formula; symmetry; measured; theory; result
Sc2Ge; Pnma; -; r2SCAN; volume 20.1 Å³/atom
Sr7Cu8InO16; I-4m2; -; r²SCAN+U; magnetic moment 0.00 μB/atom
Pb2Bi2Te5; P-3m1, No. 164; formation enthalpy -0.259 eV/atom; r²SCAN+rVV10; formation energy -0.36 eV/atom
Sc3Hf2Sb3; Pnma, No. 62; -; r²SCAN+rVV10; magnetic moment 0.00 μB/atom